compound  system  functional  remark  result
reaction CH3OH* → CH3* + OH* on Mo(110) precovered with 1.1 PhMe per nm²  1.75 nm² cell  r²SCAN+rVV10//rev-vdW-DF2  the same calculation in rev-vdW-DF2 missed its lab check on clean surfaces' barriers; the clean surface's cell may differ in width  E_TS(covered) − E_TS(clean), both relative to the gas phase -0.14 eV
amorphous-phase In2O3  O atom (bonded to 4 In; 3.19 Å from the defect) at an O vacancy holding one H (charge +1; as H on metal; the missing O was bonded to 4 In; nearest metals In at 2.3 Å, In at 2.4 Å, In at 2.5 Å, In at 2.5 Å and In at 3.0 Å)  HSE06 on r²SCAN geometries  such values missed their lab check; a learned potential made the glass  ¹⁷O quadrupole coupling constant (C_Q) -1.56 MHz